* clean NiSi(010) surface (indexed in Pnma with b as the shortest axis), surface Ni atom (bonded to 4 Si, and to 2 C of the adsorbate; 0.1 Å above the adsorbate-free surface's top heavy atom) beside intact adsorbed Ru(EtCp)2, at a coverage of 0.44/nm²: r²SCAN on r²SCAN+rVV10 geometries (remark: the thin slab distorts; the surface is metastable, as it has a lower form; partly dissociated, with a bond stretched by over 18%) Bader charge of Ni (ground state) -0.37 e, Bader charge of Ni (with the core hole, counting its charge) -0.01 e